{"formula": "Sc2FeIn", "sg": "P4/mmm, No. 123", "xc": "DFT-LDA", "remark": "doubtful: it includes the strain energy of another functional's geometry", "formation enthalpy [eV atom⁻¹]": -0.40}
{"formula": "Ta2WTeS5", "sg": "Cm", "xc": "rev-vdW-DF2", "formation enthalpy [eV atom⁻¹]": -0.91}
{"formula": "CdHg3Se2Te2", "sg": "R3m, No. 160", "xc": "DFT-LDA", "remark": "doubtful: it includes the strain energy of another functional's geometry", "formation enthalpy [eV atom⁻¹]": -0.22}
{"formula": "Nb2WGe2", "sg": "P4/mbm, No. 127", "xc": "MACE-MPA-0 (machine-learned potential)", "formation enthalpy [eV atom⁻¹]": -0.24}
{"formula": "VTeSe4", "sg": "C2/m, No. 12", "xc": "HSE06+D3(BJ)", "remark": "doubtful: it includes the strain energy of another functional's geometry", "formation enthalpy [eV atom⁻¹]": -0.36}
{"formula": "SrCaGe2N2", "sg": "P2_1/m, No. 11", "xc": "r²SCAN", "formation enthalpy [eV atom⁻¹]": -0.74}
{"formula": "NiPtS2", "sg": "I4122", "xc": "GGA-PBEsol", "formation enthalpy [eV atom⁻¹]": -0.40}
{"formula": "EuRhAl4SiGe", "sg": "I4/mmm, No. 139", "xc": "GGA-PBEsol", "formation enthalpy [eV atom⁻¹]": -0.62}